Simulation summary

Task: estimate the rev-vdW-DF2 result for fluorite-type CoSi2.
Answer: density of states within about 0.2 eV of the Fermi level 0.352 states/eV per atom and mean Fermi velocity 7.328 10⁵ m/s

Task: estimate the optB88-vdW result for tetragonal NbO2 in I41/amd (at 9 GPa).
Answer: density of states within about 0.2 eV of the Fermi level 0.234 states/eV per atom

Task: estimate the DFT (PBE) result for WAg in Pm-3m (at 2 GPa).
Answer: density of states within about 0.2 eV of the Fermi level 1.262 states/eV per atom and mean Fermi velocity 3.756 10⁵ m/s

Task: estimate the DFT (PBEsol) result for tetragonal Li3Sb in P4/mmm.
Answer: density of states within about 0.2 eV of the Fermi level 0.457 states/eV per atom and mean Fermi velocity 5.547 10⁵ m/s

Task: estimate the DFT (LDA) result for monoclinic Hf2TiCrN4 in P2/m (+3% biaxial strain in the (100) plane).
Answer: density of states within about 0.2 eV of the Fermi level 0.437 states/eV per atom, spin polarisation near the Fermi level -14.72 % and largest spin moment on one atom 1.315 μB

Q: What does DFT (LDA) give for orthorhombic FeNiB2 in Imma (+4.5% biaxial strain in the (001) plane)?
A: The density of states within about 0.2 eV of the Fermi level is 0.571 states/eV per atom, the spin polarisation near the Fermi level is -42.78 % and the largest spin moment on one atom is 0.727 μB.

Q: What does WC give for EuGe2-type CaSi2?
A: The density of states within about 0.2 eV of the Fermi level is 0.197 states/eV per atom and the mean Fermi velocity is 6.586 10⁵ m/s.

Task: estimate the DFT (r2SCAN) result for TaTiW2 in Pmmm.
Answer: density of states within about 0.2 eV of the Fermi level 1.182 states/eV per atom and mean Fermi velocity 4.614 10⁵ m/s

Task: estimate the DFT (PBE) result for cubic RbNbF3 in Pm-3m (at 4 GPa).
Answer: density of states within about 0.2 eV of the Fermi level 1.149 states/eV per atom

Task: estimate the DFT (LDA) result for orthorhombic Ta2Nb2VN5 in Imm2 (at 4 GPa).
Answer: density of states within about 0.2 eV of the Fermi level 0.432 states/eV per atom

Q: What does DFT (PBEsol) give for a sheet of PdBr2?
A: The density of states within about 0.2 eV of the Fermi level is 2.050 states/eV per atom.

Q: What does DFT (LDA) give for rhombohedral Sn3Ge6Si in R3m?
A: The density of states within about 0.2 eV of the Fermi level is 0.040 states/eV per atom.